Computed values

Q: What does PW91 give for a neutral B vacancy (site 1 of 3) in AlB5N6 [R3] (48-atom cell, from the pure elements) (remark: doubtful: it includes the strain energy of another functional's geometry)?
A: The defect formation energy is 7.64 eV.